## CuPtAgAl (space group F-43m)
RPA@PBEsol results
remark: doubtful: it includes the strain energy of another functional's geometry
ΔE_f: -0.2 eV/atom

## Ni2Cu4SnSb7 (space group Pm)
WC results
remark: doubtful: it includes the strain energy of another functional's geometry
ΔE_f: 0.0 eV/atom

## monoclinic InAl3N3Sb (space group Cm, No. 8)
OFR2 results
remark: doubtful: it includes the strain energy of another functional's geometry
ΔE_f: -0.7 eV/atom

## orthorhombic VNi2Si3 (space group Ibam, No. 72)
HSE results
remark: doubtful: it includes the strain energy of another functional's geometry
ΔE_f: -0.3 eV/atom

## monoclinic BaAsBS4 (space group C2/m, No. 12)
PET-MAD-S 1.6+D3(BJ) (machine-learned potential) results
ΔE_f: -1.1 eV/atom

## tetragonal Ba5Bi2OTe (space group P4/mmm, No. 123)
SCAN results
ΔE_f: -1.7 eV/atom

## Cu2ZnTiS2Se2 (space group Ama2)
r²SCAN results
ΔE_f: -0.7 eV/atom

## tetragonal Ni3Cd (space group I4/mmm, No. 139)
RPA@PBEsol results
remark: doubtful: it includes the strain energy of another functional's geometry
ΔE_f: 0.1 eV/atom